Calculated properties

| Formula | Case | Functional | Remark | Lower bound on the uptake rate on W(110) relative to that on HfO₂ at 150 °C, as log10 | Lower bound on the uptake rate on W(110) relative to that on HfO₂ at 250 °C, as log10 | Lower bound on the uptake rate on W(110) relative to that on HfO₂ at 350 °C, as log10 | Upper limit of log10(R_W(110)/R_HfO₂) for uptake at 150 °C | Upper limit of log10(R_W(110)/R_HfO₂) for uptake at 250 °C | Upper limit of log10(R_W(110)/R_HfO₂) for uptake at 350 °C |
|---|---|---|---|---|---|---|---|---|---|
| clean tungsten (110) versus OH-terminated amorphous HfO₂ (6.7 OH/nm²) | initial uptake of tetrakis(dimethylamido)hafnium after the inhibitor trimethoxy(phenyl)silane (100 Pa; a full layer wherever it stays), precursor pressure of 10 Pa | transition-state theory on r2SCAN+rVV10 (no better than guessing on published processes) | this method missed its lab check on sticking probabilities; first steps on ideal surfaces, not a film's selectivity; one patch of a glass that a learned potential made; the limits are for a further step that takes 1 s or no time; this approach missed its lab check on selectivity; uptake on HfO2 is rough; uptake on W(110) may be too high | 16.0 | 13.1 | 11.1 | 29.0 | 26.1 | 24.2 |